{"formula": "regular In–O bond near the interface between amorphous InGaZn4O7 and amorphous Al2O3 on top of it", "case": "2.0 Å into the amorphous InGaZn4O7 from interface 2, total charge 0, reaction: In-O + H2 → In-H + H-O", "xc": "HISS", "remark": "one path at one site in one model; not checked against measurements", "energy of the initial state relative to the neutral site alone and H2 in the gas [eV]": 0.57, "energy of the transition state relative to the neutral site alone and H2 in the gas [eV]": 1.22, "energy of the final state relative to the neutral site alone and H2 in the gas [eV]": 0.48}